Simulation summary

the reaction CH3N(C)CHCN(CH)CH3* + O* → CH3N(C)CHCN(C)CH3* + OH* on Co(0001) by rev-vdW-DF2 (remark: this method missed its lab check) -> activation barrier from the separately adsorbed reactants 1.03 eV
BN (F-43m, cubic), Li_i migration, path: the lowest for long-range travel, charge +1 by HSE06 (remark: not checked against measurements) -> lowest principal value of the saddle's elastic dipole less the ground state's orientation average (positive if it expands the crystal) -8.4 eV, middle principal value of the saddle's elastic dipole less the ground state's orientation average (positive if it expands the crystal) 8.1 eV, highest principal value of the saddle's elastic dipole less the ground state's orientation average (positive if it expands the crystal) 8.1 eV
slab model of the orthorhombic Pca21 Hf0.5Zr0.5O2 (001) surface (free-standing, 4 cation layers), polar axis: c, cation order: alternating Hf/Zr planes, H2O uptake per face: 2 per 26 Å² cell, face labels: by as-cut polarization by PBEsol on r2SCAN+rVV10 geometries (remark: not checked against measurements; the film left that phase as it relaxed, and what it became depends on the search) -> excess energy per surface area (mean of both faces, relative to the crystal and free H2O at 0 K) -0.229 J/m², energy relative to the bulk monoclinic (P21/c) phase and free H2O at 0 K -38.7 meV per cation
free pair of neutral bromine and barium atoms, lowest state found, referenced to the free atoms by scalar-relativistic Hartree-Fock (remark: not checked against measurements) -> interaction energy (0.7 Å apart) 967.0 eV, interaction energy (0.8 Å apart) 590.1 eV, interaction energy (0.9 Å apart) 377.3 eV, interaction energy (1 Å apart) 253.0 eV, interaction energy (1.1 Å apart) 174.6 eV, interaction energy (1.2 Å apart) 122.1 eV
a-SiO2 with 4.1 F/nm², RuO4 adsorbed, supercell area of 1.45 nm² by HSE06-D3(BJ)//r2SCAN+rVV10 (remark: not checked against measurements; one patch of a glass that a learned potential made; the slab has a lower form) -> molecular adsorption energy (negative if bound) -0.61 eV
amorphous InGaZnO_x (In/Ga/Zn molar ratio 3/1/2), O atom (bonded to 4 In at 2.10 to 2.32 Å), pristine, quenched model 7 by r2SCAN (remark: such values missed their lab check; a learned potential made the glass; the sign means little, as η is near 1) -> quadrupole coupling C_Q of ¹⁷O -1.79 MHz, field-gradient asymmetry η 0.93
gaseous Al(OMe), name: methoxoaluminium by ωB97X-D3(BJ) -> Hirshfeld charge on the Al atom 0.25 e, Hirshfeld charge on the methoxo ligand -0.25 e
rutile TiO2 with 2 Ti replaced by Al and 1 oxygen vacancy in a supercell of 16 formula units, min-energy config. found, (110) film, 50% of full strain to MoO2 lattice, SG Cm, ideal rutile axes, a ≤ b by PBEsol (remark: not checked against measurements; the rutile cell can't hold a distortion that may lower it; for one orientation of the dopants; the cell is polar, so this may be a frozen ferroelectric's response; undoped rutile TiO2 comes out much too soft; includes local shifts around the defects) -> ionic polarization from formal charges 9.5 μC/cm²
loss of chlorine from Al(CH3CH(CH2)CH3)2Cl* to form Al(CH3CH(CH2)CH3)2* and Cl* on aluminum-terminated Al3Ta(110) by harmonic transition-state theory on r2SCAN+rVV10//rev-vdW-DF2 (remark: the same calculation in rev-vdW-DF2 missed its lab check on barriers; a pose with a barely broken bond is lower) -> log10 of the forward rate constant in s⁻¹ (200 °C) 8.1, log10 of the forward rate constant in s⁻¹ (300 °C) 8.9, log10 of the forward rate constant in s⁻¹ (400 °C) 9.4
Ru(tmm)(CO)3 adsorbed on Al-terminated RuAl(100) precovered with 14.9 Al per nm², 1.61 nm² cell, tmm: trimethylenemethane by r2SCAN+rVV10//rev-vdW-DF2 (remark: the same calculation in rev-vdW-DF2 missed its lab check on clean surfaces; the surface itself rearranges; an adsorbed state may be short-lived; the layer is metastable; it binds differently on the clean surface) -> change in adsorption energy from the clean surface (positive if weaker) -0.49 eV
the gas-phase dissociative electron attachment e⁻ + InH2(OH) → InH(OH) + H⁻ by ωB97M-V//ωB97X-D3(BJ) (remark: not checked against measurements) -> thermochemical threshold energy at 0 K 2.21 eV
α-GaN, Ti-on-Ga substitution, charge 0, spin 1/2, about Cs symmetry, nucleus: Ga with 4 N at 1.94 to 1.96 Å, 3.16 Å from the atom with the most spin, mean of 2 alike by DD-PBE0 on HSE06 geometries (remark: the isotropic part lacks core polarization) -> isotropic ⁶⁹Ga hyperfine coupling a 68.9 MHz, axial ⁶⁹Ga hyperfine coupling b (A∥ = a + 2b) 1.95 MHz
ReAl6 (Cmcm, orthorhombic), randomly located rhenium vacancy defects (V_Re), concentration 43% on the rhenium sublattice, 6.1 per 100 sites overall by PBEsol (remark: the perfect host distorts too) -> root-mean-square displacement of the atoms from their lattice sites 0.21 Å, largest principal strain against the perfect crystal at equal volume (in any cell, uncertain by up to 2 points) 2.0 %
gas-phase dissociative ionization e⁻ + InH2(SiMe3) → InH(SiMe3)⁺ + H + 2 e⁻ by ωB97M-V//ωB97X-D3(BJ) (remark: not checked against measurements) -> thermochemical threshold energy at 0 K 8.65 eV
gas-phase dissociation BMe2(AsH3) → BMe(AsH3) + CH3 by CCSD(T)//ωB97X-D3(BJ) (remark: not checked against measurements; a ground state's spin is unsure; the neutral has a lower form) -> bond dissociation energy at 0 K 3.50 eV
bare Rh(111), reaction MoO2Cl* → MoO2* + Cl* (further dissociation; following MoO2Cl2 → MoO2Cl* + Cl*; the grafted Mo is bonded to three Rh of the surface), 0.99 nm² cell by rev-vdW-DF2//r2SCAN+rVV10 (remark: not checked against measurements; its electronic state is in doubt; r2SCAN+rVV10's magnetism here may be an artefact) -> reaction energy 0.48 eV, reaction energy (to the product, at the best site found) 0.19 eV
aluminum- and chlorine-doped TiO2 anatase (1 Al in place of titanium and 1 Cl in place of oxygen in 16 formula units), stress-free P1 structure, lowest-energy arrangement identified, parent anatase axes, a ≤ b by PBEsol (remark: the same calculation in PBEsol on the r2SCAN+rVV10 structure missed its lab check) -> optical permittivity along a 6.63, optical permittivity along b 6.48, optical permittivity along c 6.08
gas-phase reaction AlMeCl2 + HF → AlFCl2 + CH4 by PBE0-D3(BJ) (remark: not checked against measurements; the reactants first form a complex; the barrier from the reactants' complex may be much higher) -> activation enthalpy at 298 K (one step, from separated reactants) -23.2 kJ/mol, activation entropy at 298 K and 1 bar (one step, from separated reactants) -144 J/(mol K)
N-covered Al(111) at a coverage of 14.5 N atoms/nm², starting from the clean surface, cell area 0.83 nm² by r2SCAN+rVV10 (remark: a rebuilt layer, which a real surface needn't reach; from a provisional projection) -> mean ICOHP of the intact back bonds to Al before the modification (surface Al bonded to 3 N of the added atoms) -2.03 eV, mean ICOHP of the intact back bonds to Al after the modification (surface Al bonded to 3 N of the added atoms) -0.77 eV
the reaction Mo(CH2CHCH2)Cp(CO)2* → Mo(cyclo[CCHCHCHCH])(CH2CHCH2)(CO)2* + H* on Mo(110) precovered with 1.1 (Cp) per nm², 1.75 nm² cell by harmonic transition-state theory on rev-vdW-DF2 (remark: this method missed its lab check on clean surfaces' barriers; it may split as it lands; may be too fast, as any rise to the separated fragments isn't counted) -> log10 of the forward rate constant in s⁻¹ (200 °C) 5.3, log10 of the forward rate constant in s⁻¹ (300 °C) 6.6, log10 of the forward rate constant in s⁻¹ (400 °C) 7.5
free pair of neutral boron and scandium atoms, lowest state found, referenced to the free atoms by scalar-relativistic r2SCAN (remark: not checked against measurements) -> interaction energy (0.35 Å apart) 714.1 eV, interaction energy (0.4 Å apart) 512.4 eV, interaction energy (0.45 Å apart) 380.6 eV, interaction energy (0.5 Å apart) 290.4 eV, interaction energy (0.6 Å apart) 174.8 eV, interaction energy (0.7 Å apart) 103.5 eV
free pair of neutral rubidium and yttrium atoms, lowest state identified, atoms colliding head-on, vs. initial relative kinetic energy by scalar-relativistic ωB97M-V (remark: not checked against measurements) -> distance of closest approach (at 1000 eV) 0.636 Å, distance of closest approach (at 3000 eV) 0.4551 Å
surface reaction Sc(CH3C(CH2)CH3)I2(ads) → ScI2(ads) + CH3C(CH2)CH3(ads) on Al3Sc(111) with mixed Al/Sc termination by harmonic transition-state theory on optB88-vdW//rev-vdW-DF2 (remark: the same calculation in rev-vdW-DF2 missed its lab check on barriers) -> log10 of the forward rate constant in s⁻¹ (200 °C) 3.8, log10 of the forward rate constant in s⁻¹ (300 °C) 5.2, log10 of the forward rate constant in s⁻¹ (400 °C) 6.1, log10 of the backward rate constant in s⁻¹ (300 °C, per site at unit coverages) 8.7
hydroxylated (0001) surface of α-Al2O3 (15.3 bridging OH per nm²) after OH-to-F exchange of 0.7 per nm², cell area 1.37 nm² by r2SCAN+rVV10 -> mean Bader charge before the modification (surface Al bonded to 1 F of the added atoms) 2.60 e, mean Bader charge after the modification (surface Al bonded to 1 F of the added atoms) 2.60 e, mean length of the intact back bonds to O before the modification (surface Al bonded to 1 F of the added atoms) 1.896 Å, mean length of the intact back bonds to O after the modification (surface Al bonded to 1 F of the added atoms) 1.884 Å